First-principles data

When PtTe₂Br (space group C2/m, no. 12) is calculated with r2SCAN+rVV10, the formation energy from the elements is -0.43 eV/atom.